DFT results

At the PBE0-D3(BJ)//ωB97X-D3(BJ) level, the polar dissociation of an isolated MoH6 molecule by electron impact to isomerized MoH5⁺ and H⁻ (remark: not checked against measurements) shows a 0 K thermochemical threshold energy of 9.35 eV.
At the PBEsol ΔSCF on r2SCAN+rVV10 geometries level, a surface Al atom (bonded to 6 Ru and 4 Al, and to Ru of the adsorbate; level with the adsorbate-free surface's top heavy atom; one of 2 alike) beside intact adsorbed (2,4-dimethylpentadienyl)(ethylcyclopentadienyl)ruthenium on pristine RuAl(110) (surface coverage 1.00 nm⁻²) (remark: its lab check passed, but had no case like this; partly dissociated, with a bond stretched by over 18%) shows a binding energy offset of the aluminum 2p3/2 photoemission peak from the substrate's own peak of 0.11 eV.
According to DFT-PBEsol, Rh2Si (Pnma) (remark: not checked against measurements) has an electron-phonon coupling constant λ of 0.433, an electron–phonon transport coupling parameter λ_tr for current along a of 0.431, a λ_tr (∥ b) of 0.435, a c-axis transport electron–phonon coupling constant of 0.428 and an ω_log of 18.2 meV.
According to DFT (r2SCAN), the Ru-F complex formed by replacing two Cu atoms with one Ru and one F in Cu (Fm-3m) (108-site supercell, 2.90 Å apart, on lattice sites 2.53 Å apart, sharing no host neighbours) has a change in relaxation volume upon pair formation of -0.4 Å3, a maximum displacement d_max of the host atoms of 0.08 angstrom, a Bader charge on Ru of -0.20 e, a nearest Ru–Cu separation of 2.54 angstrom, an off-centre shift of ruthenium relative to its lattice site of 0.06 angstrom and a Bader charge on F of -0.75 e.
According to rev-vdW-DF2, O(ads) on Ru(0001) precovered with C5H5 at 1.3 groups/nm² (surface cell area 1.59 nm²) has a Bader net charge Q_ads of -0.88 e, an adsorption-induced work function shift Δφ of 0.03 eV and a highest harmonic vibrational frequency of the adsorbate of 460 cm^-1.
At the DFT (r2SCAN) level, an O atom (bonded to 2 In and 1 Ga; to 2 In, 1 Ga and 1 Zn without the defect; 2.49 Å from the defect) at an O vacancy (charge +2; the missing O was bonded to 1 In, 2 Ga and 1 Zn; nearest metals In at 2.2 Å, Zn at 2.4 Å, Ga at 2.5 Å, Ga at 2.8 Å and In at 3.1 Å) in a-InGaZnO4 obtained at a quenching rate of 3 K ps⁻¹ (remark: not checked against measurements; a learned potential made the glass; without the cell's charged background, about 0.2 eV higher per unit of positive charge; with the core hole its sign may differ) shows an initial-state contribution to the O 1s binding energy shift from the average over O atoms in the defect-free film of 0.24 eV and a defect-induced initial-state shift in the O 1s binding energy of the same atom of 0.46 eV.
At the PBEsol (partly with r2SCAN force constants) + T-matrix and Boltzmann transport level, Ti_Sn in cassiterite (SnO2) (1 × 10²⁰ neutral defects per cubic centimeter) (remark: the same calculation in r2SCAN missed its lab check) shows a mode-averaged phonon scattering rate at 1.5 THz due solely to defect-induced mass disorder of 0.32 ns⁻¹, a mode-averaged phonon scattering rate at 2 THz due solely to defect-induced mass disorder of 1.1 ns⁻¹, a mode-averaged phonon scattering rate at 3 THz due solely to defect-induced mass disorder of 7.9 ns⁻¹, a mode-averaged phonon scattering rate at 4 THz due solely to defect-induced mass disorder of 30 ns⁻¹, a mode-averaged phonon scattering rate at 6 THz due solely to defect-induced mass disorder of 36 ns⁻¹ and a mode-averaged phonon scattering rate at 8 THz due solely to defect-induced mass disorder of 62 ns⁻¹.
According to r2SCAN-D4//ωB97X-D3(BJ), the gas-phase ion-pair formation e⁻ + AlH2(hmds) → AlH(hmds)⁺ (rearranged) + H⁻ + e⁻ (hmds: bis(trimethylsilyl)amido) (remark: not checked against measurements) has a 0 K thermochemical threshold energy of 8.38 eV.